Computed values

[DD-RSH-CAM] rhombohedral TiNBr (titanium nitride bromide) [R-3m]: calculated smallest direct gap = 2.811 eV
[HSE] monoclinic Ga3Al2N4P [Cm]: calculated smallest direct gap = 1.417 eV, hole conductivity effective mass (directional harmonic mean) = 0.379 m_0